Simulation summary

Task: estimate the r²SCAN result for Al2 Lu1 O6 Y1 (R32) (at 6 GPa).
Answer: calculated minimum direct band gap 5.997 eV

Task: estimate the PBE result for Ni1 O2 (Fd-3m) (-3% biaxial strain in the (001) plane).
Answer: strain energy per atom 9.980 meV/atom and mean in-plane stress (negative in compression) -4.906 GPa

Task: estimate the rev-vdW-DF2 result for HfSSe (C2/m) (at 4.5 GPa).
Answer: minimum optical phonon frequency ω_min at the Γ point (imaginary modes negative) 59.40 cm⁻¹

Task: estimate the PET-OMat-S (machine-learned potential) result for Al1 Cu1 Ni1 Ti1 (P4mm).
Answer: minimum optical phonon frequency ω_min at the Γ point (imaginary modes negative) 144.5 cm⁻¹